DFT results

An O atom (bonded to 2 In and 2 Zn; 2.74 Å from the defect) at interstitial H (charge -1; as a hydroxyl; nearest metals Zn at 2.3 Å, Zn at 2.4 Å, In at 2.7 Å, In at 2.7 Å and In at 3.1 Å) in a-In–Ga–Zn–O with cation ratio In:Ga:Zn = 5:1:6 was studied in LAK on r2SCAN geometries (remark: such values missed their lab check; a learned potential made the glass; metals trap two of the electrons, and in HSE06 such forms are almost never as stable as charge +1; includes a lasting rearrangement of the glass), where its ¹⁷O C_Q equals -2.11 MHz.
Within r2SCAN, an O atom (bonded to 4 Ga at 1.87 to 2.32 Å) in amorphous Ga2O3 (a-Ga2O3) (melt-quench model no. 1, without defects) (remark: such values missed their lab check; a learned potential made the glass; the sign means little, as η is near 1) is found to have a ¹⁷O C_Q of -2.23 MHz and an EFG tensor asymmetry of 0.94.
An O atom (bonded to 1 In and 3 Zn; 3.46 Å from the defect) at interstitial H (charge -1; as a hydroxyl; nearest metals In at 2.3 Å, In at 2.7 Å, Zn at 2.8 Å, In at 2.8 Å and Zn at 3.0 Å) in a-In-Zn-O (cation ratio In:Zn = 1:1) was studied in r2SCAN (remark: such values missed their lab check; a learned potential made the glass; it may ionize in a larger cell; metals trap two of the electrons, and in HSE06 such forms are almost never as stable as charge +1; includes a lasting rearrangement of the glass; the sign means little, as η is near 1), where its ¹⁷O C_Q equals -1.35 MHz and its EFG tensor asymmetry equals 0.95.
An O atom (bonded to 1 In and 2 Ga; 2.20 Å from the defect) at an O vacancy (charge +2; the missing O was bonded to 2 In and 1 Zn; nearest metals Zn at 2.0 Å, In at 2.0 Å, In at 2.6 Å, Ga at 3.1 Å and Ga at 3.2 Å) in non-crystalline InGaZnO4 formed by cooling at 270 kelvin per picosecond was studied in LAK on r2SCAN geometries (remark: such values missed their lab check; a learned potential made the glass), where its ¹⁷O C_Q equals 4.79 MHz.
Within HSE06 on r2SCAN geometries, an O atom (bonded to 3 Zn at 1.83 to 1.95 Å) in a-Ga-Zn-O (cation ratio Ga:Zn = 1:5) (melt-quench model no. 1, without defects) (remark: such values missed their lab check; a learned potential made the glass) is found to have a ¹⁷O C_Q of 6.51 MHz.
Within HSE06 on r2SCAN geometries, an O atom (bonded to 2 In and 2 Ga; 3.41 Å from the defect) at interstitial H (charge +1; as a hydroxyl; nearest metals Ga at 2.5 Å, Zn at 2.6 Å, In at 2.7 Å, In at 2.9 Å and In at 3.1 Å) in a-In–Ga–Zn–O with cation ratio In:Ga:Zn = 3:1:1 (remark: such values missed their lab check; a learned potential made the glass) is found to have a ¹⁷O C_Q of 1.14 MHz.
An O atom (bonded to 2 Ga and 1 Zn; 2.95 Å from the defect) at an O vacancy holding one H (charge -1; as H on metal; the missing O was bonded to 1 In, 1 Ga and 1 Zn; nearest metals Zn at 1.8 Å, In at 2.3 Å, Ga at 2.8 Å, Zn at 3.2 Å and Ga at 3.5 Å) in amorphous In-Ga-Zn oxide (In:Ga:Zn = 1:3:2) was studied in r2SCAN (remark: such values missed their lab check; a learned potential made the glass; metals trap two of the electrons, and in HSE06 such forms are almost never as stable as charge +1; includes a lasting rearrangement of the glass; the sign means little, as η is near 1), where its ¹⁷O C_Q equals 5.33 MHz and its EFG tensor asymmetry equals 0.96.
An O atom (bonded to 3 Ga; 3.47 Å from the defect) at an O vacancy (charge +2; the missing O was bonded to 4 Ga; nearest metals Ga at 1.9 Å, Ga at 2.1 Å, Ga at 2.2 Å, Ga at 2.4 Å and Ga at 3.6 Å) in a-Ga-Zn-O (cation ratio Ga:Zn = 5:1) was studied in LAK on r2SCAN geometries (remark: such values missed their lab check; a learned potential made the glass), where its ¹⁷O C_Q equals 5.14 MHz.
An O atom (bonded to 3 In and 1 Ga; to 4 In without the defect; 1.76 Å from the defect) at an O vacancy (charge +2; the missing O was bonded to 3 In and 1 Ga; nearest metals Ga at 1.9 Å, In at 2.3 Å, In at 2.5 Å, In at 2.5 Å and In at 3.4 Å) in a-In-Ga-O (cation ratio In:Ga = 3:1) was studied in r2SCAN (remark: such values missed their lab check; a learned potential made the glass; includes a lasting rearrangement of the glass), where its ¹⁷O C_Q equals 1.53 MHz and its EFG tensor asymmetry equals 0.56.
An O atom (neighbours Ga at 1.83 Å (which has 4 O), Ga at 1.85 Å (4 O), Zn at 1.99 Å (5 O); 2.86 Å from the defect) at an O vacancy holding one H (charge +1; as H on metal; the missing O was bonded to 1 In, 2 Ga and 1 Zn; nearest metals Zn at 1.9 Å, In at 2.0 Å, Ga at 2.4 Å, Ga at 2.9 Å and Ga at 3.2 Å) in amorphous In-Ga-Zn oxide (In:Ga:Zn = 1:2:1) was studied in r2SCAN (remark: such values missed their lab check; a learned potential made the glass; includes a lasting rearrangement of the glass), where its ¹⁷O C_Q equals 5.62 MHz and its EFG tensor asymmetry equals 0.25.
Within r2SCAN, an O atom (bonded to 2 In and 2 Zn; 3.91 Å from the defect) at interstitial H (charge -1; as H on metal; nearest metals Zn at 1.6 Å, Ga at 1.8 Å, In at 3.0 Å, In at 3.2 Å and Zn at 3.3 Å) in a-In–Ga–Zn–O with cation ratio In:Ga:Zn = 2:1:1 (remark: such values missed their lab check; a learned potential made the glass; usually not the lowest form at this charge) is found to have a ¹⁷O C_Q of 1.89 MHz and an EFG tensor asymmetry of 0.26.
An O atom (bonded to 1 In and 3 Zn; 3.24 Å from the defect) at an O vacancy holding one H (charge +1; as H on metal; the missing O was bonded to 1 Ga and 2 Zn; nearest metals Ga at 1.8 Å, Zn at 2.0 Å, Zn at 2.3 Å, Zn at 2.9 Å and Zn at 3.2 Å) in amorphous In-Ga-Zn oxide (In:Ga:Zn = 5:1:3) was studied in r2SCAN (remark: such values missed their lab check; a learned potential made the glass; the sign means little, as η is near 1), where its ¹⁷O C_Q equals -4.37 MHz and its EFG tensor asymmetry equals 0.94.